Simulation summary

Calculations on C<sub>12</sub>H<sub>12</sub>MnN<sub>10</sub>O<sub>2</sub> (#14) with r²SCAN+rVV10 yield a heat of formation of -0.13 eV atom⁻¹. Calculations on Ge2 Se3 (#166) with r²SCAN+rVV10 yield a B<sub>0</sub> of 40 GPa. With r²SCAN+rVV10, we obtain for C5H4AgN5O4 (P21/c) a calculated lowest direct bandgap of 2.57 eV. Calculations on Bi2 La4 P1 Sb1 (#10) with r²SCAN+rVV10 yield a shortest La–P bond length of 3.12 Å, a shortest La–Sb bond length of 3.21 Å and a shortest La–Bi bond length of 3.25 Å. Calculations on Co1 Pd1 Pt1 V1 (#119) with r²SCAN yield a magnetisation μ<sub>0M</sub> of 0.058 T and a spin polarization P at the Fermi energy of -45 %. Calculations on Bi1 Hf1 Ni1 (#51) with r²SCAN+rVV10 yield a Fermi-level DOS including spin-orbit effects of 0.48 per eV per atom. Calculations on B4 Ho1 Os1 (#55) with r²SCAN yield a σ<sub>abs</sub>/V for a small spherical nanoparticle in water at λ = 400–700 nm of 10 μm²/μm³ and a σ<sub>abs</sub>/V for a small spherical nanoparticle in water at λ = 700–1350 nm of 6.8 μm²/μm³. Calculations on Ag2 F4 Pd1 (#139) with r²SCAN yield a Pugh's ductility index (B/G) of 6.93, a longitudinal speed of sound of 3.02 km s⁻¹, a S-wave velocity V<sub>S</sub> of 1.05 km s⁻¹, an average elastic wave velocity v<sub>m</sub> of 1.20 km s⁻¹, a θ<sub>Debye</sub> of 144 K and a κ<sub>L</sub>,min of 0.47 W m⁻¹ K⁻¹. Calculations on Bi1 P1 S4 (#73) with r²SCAN+rVV10 shifted to the HSE06 gap yield a refractive index extrapolated to infinite wavelength of 2.77, a high-frequency relative permittivity of 7.65, a n at 589 nm of 3.06, a long-wavelength Δn of 0.028, a birefringence (λ = 589 nm) of 0.062 and an energy at which direct absorption first reaches 1 per micrometre of 2.45 eV. With r²SCAN with spin–orbit coupling, we obtain for Ge1 Rb3 Se3 (#12) a SOC-induced valence-band spin splitting of 0.00 meV, a valence-band spin-splitting coefficient α of 0.00 eV Å, a CB spin splitting of 0.00 meV and a conduction-band spin-splitting coefficient α of 0.00 eV Å. With r²SCAN+U, we obtain for H2 Mn3 O6 (#12) an energy above hull (E<sub>hull</sub>) of 10 meV atom⁻¹ and a crystal density of 4.43 g/cm3. With r²SCAN, we obtain for Sc3Cu2Zn (P-3m1) a bandwidth of hyperbolic dispersion of 0.00 eV and a mean imaginary part of the interband dielectric function from 800 to 2500 nm of 17.